{"formula": "Mo", "sg": "Im-3m", "case": "cleavage through a sheet of interstitial B in the (100) plane, 2.52 B per nm² or 1 per 4 primitive cells of the plane, neutral cell, cut between atomic planes 1.58 Å apart, with B on the relaxed surface after cleaving", "xc": "DFT-r2SCAN", "remark": "r2SCAN probably overstates the clean faces' magnetism", "q_Bader(B) [e]": -0.92, "nearest B–Mo separation [angstrom]": 2.251, "height of boron relative to the outermost substrate atom [angstrom]": 0.69}